When Cs4Tl2Rh2BrCl11 (Pm) (near configuration) is calculated with hybrid DFT (HSE06), the shortest distance between the two Br atoms is 3.488 Å.